As measured, bulk CdSe (phase not stated) has a band gap of 1.8 eV (bulk value). Within MGGAC, the (101) surface of CdSe (P42/mnm) (11.2 Å film) is found to have a theoretical bandgap energy of 2.29 eV.

Within MS0, a K-on-La substitution (KLa) (9-fold site) in tetragonal As5La8P (No. 82) (on 1 of 16 sublattice sites) (remark: doubtful: it includes the strain energy of another functional's geometry) is found to have a ΔE_sub of 1.31 eV.